compound & space group & functional & result \\
\hline
monoclinic IrPd3B2 & C2/m, #12 & r²SCAN & D(E_F) 0.28 per eV per atom \\
tetragonal La2TaIr4Si3 & P-4m2, #115 & r²SCAN & mean interband ε″ (800–2500 nm) 28 \\
monoclinic CsKCuBr4 & P2_1/m, #11 & HSE & calculated E_gap 1.6 eV \\
Ti3NbC & C2/m & r²SCAN & mean Bader basin volume V_Bader of Ti 11.9 Å³; mean Bader basin volume V_Bader of Nb 24.9 Å³; mean Bader basin volume V_Bader of C 14.1 Å³ \\
Ba2AlSbAs & P21/m & HSE & bandgap calculated with spin–orbit coupling (SOC) 0.00 eV \\
TiCrMn & Amm2 & r²SCAN & mean atomic volume 14 Å³ per atom \\
monoclinic SrAuZn & C2/m, #12 & r²SCAN & N(E_F) including spin-orbit coupling 0.48 per eV per atom \\
hexagonal La6NiGa2 & P-62m, #189 & r²SCAN & free-carrier plasma frequency 2.53 eV; Fermi velocity v_F (rms) 2.83 ×10⁵ m/s; interconnect figure of merit ρλ 23.0 ×10⁻¹⁶ Ω m²; minimum plasma energy ħω_p 1.96 eV; largest intraband plasma frequency 3.39 eV; ρλ product along the best axis 13.2 ×10⁻¹⁶ Ω m² \\